hexagonal Fe3Ni2Si3 in P63/mcm | PBEsol | crystallographic density D_x 6.99 g/cm^3 | decomposition energy (negative if stable) 90 meV atom⁻¹ | density of states at the Fermi energy 0.58 per eV per atom
cubic GeTeSe in F-43m | r²SCAN+rVV10 | crystallographic density D_x 6.11 g/cm^3 | decomposition energy (negative if stable) 141 meV atom⁻¹ | cohesive energy 3.12 eV per atom | density of states at the Fermi energy 0.55 per eV per atom; vs experiment: GeTeSe (α): density = 5.6 g/cm³
Cr2GeB in P63/mmc | r²SCAN | computed electronic band gap 0.00 eV
orthorhombic Mn13Pd7Si in Imm2 | r²SCAN | crystallographic density D_x 8.06 g/cm^3 | decomposition energy (negative if stable) 53 meV atom⁻¹ | cohesive energy 3.95 eV per atom | density of states at the Fermi energy 0.64 per eV per atom
triclinic CoInTeO5 in P1 | r²SCAN+U+rVV10 | magnetization M 0.00 μB per atom
triclinic BaTiO in P-1 | r²SCAN | magnetization M 0.00 μB per atom
C15 CeNi2 (331), no spin | r²SCAN | E_vac − E_F 2.90 eV
monoclinic La2FeS4 in P2/c | r²SCAN+rVV10 | crystallographic density D_x 4.53 g/cm^3 | decomposition energy (negative if stable) 74 meV atom⁻¹ | cohesive energy 5.56 eV per atom; vs experiment: La2FeS4 (monoclinic superstructure): density = 4.98 g/cm³ (X-ray density, X-ray diffraction)
monoclinic Tl2RaGeTe4 in P21/c | r²SCAN | modulus of rigidity (G) 7 GPa | Young's modulus E 19 GPa
FeMo2O4 in Ima2 | r²SCAN | mean atomic volume 11.0 Å³ per atom
rhombohedral LuCuO3 in R3c | r²SCAN+U | magnetization M 0.00 μB per atom
Mn3Al4Si2 in C2 | PBEsol+DMFT at 600 K with a fixed double counting, paramagnetic | band gap of the paramagnetic state from DMFT 0.0 eV | DMFT mass enhancement 1/Z 1.73 | Sommerfeld coefficient γ per formula unit from DMFT 52.9 mJ/(mol K²) | largest DMFT instantaneous on-site magnetic moment (z component) 2.11 μB | largest persistent on-site moment along one axis in the paramagnetic DMFT solution 0.91 μB
rhombohedral NiGeO3 in R-3 | r²SCAN+U | bulk modulus K 216 GPa
GaTi3O6 in Pna21 | r²SCAN+U | magnetization M 0.00 μB per atom
ZnMn2S3 in Cmc21, (100) surface | r²SCAN | surface energy σ 0.54 J/m^2
tetragonal Ti2NbMn4Al in P4/mmm | r²SCAN | bulk modulus K 43 GPa
tetragonal V2Cr3Si in P42/mmc | r²SCAN | computed electronic band gap 0.00 eV
triclinic AlOsO4 in P-1 | r²SCAN | E_f -1.98 eV per atom
Ca3O2 in P-3m1 | r²SCAN | mean atomic volume 18.1 Å³ per atom
orthorhombic Bi2Te3 (bismuth telluride) in Immm | r²SCAN+rVV10 | magnetization M 0.00 μB per atom
CdGaAsS in R3m | HSE06 | computed electronic band gap 1.39 eV
orthorhombic Sr3Al5P in Imm2 | r²SCAN | mean atomic volume 25.2 Å³ per atom
Ca2InGaON2 in Pnma | r²SCAN | mean atomic volume 15.0 Å³ per atom
monoclinic Ag2ScCl7 in C2/m | r²SCAN+rVV10 | crystallographic density D_x 3.44 g/cm^3 | decomposition energy (negative if stable) 13 meV atom⁻¹ | cohesive energy 3.31 eV per atom